Calculated properties

HSE06 hybrid DFT gives Ca substituting for Al adjacent to Hf substituting for Al in alpha-alumina (#167) (charge -1, spin 1/2, about C3 symmetry, nucleus: O with 4 Al at 1.86 to 1.98 Å, 3.41 Å from the atom with the most spin, mean of 3 alike) a p contribution to the site's PAW-sphere spin magnetisation of 0.003 electrons.

HSE06 hybrid DFT predicts that C on O's site next to Y on Hf's site in monoclinic HfO2 (P21/c) (charge 0, spin 1/2, on the O site with 3 Hf at a mean 2.08 Å, about C1 symmetry, nucleus: O with 1 C at 1.47 Å and 3 Hf at 2.22 Å, 1.47 Å from the atom with the most spin) has a p contribution to the site's PAW-sphere spin magnetisation of 0.040 electrons.

HSE06 hybrid DFT predicts that Au substituting for Al in wurtzite aluminum nitride (#186) (charge +1, spin 3/2, about C3v symmetry, nucleus: N with 4 Al at 1.89 to 1.93 Å, 3.07 Å from the atom with the most spin) has a p contribution to the site's PAW-sphere spin magnetisation of 0.024 electrons.

HSE06 hybrid DFT gives Mn substituting for Hf in HZO (#7) (polar orthorhombic phase, Hf and Zr in alternate (001) planes, charge -2, spin 5/2, about C1 symmetry, nucleus: O with 2 Zr at 2.11 to 2.19 Å, 1 Mn at 2.17 Å and 1 Hf at 2.18 Å, 2.17 Å from the atom with the most spin) a p contribution to the site's PAW-sphere spin magnetisation of 0.014 electrons.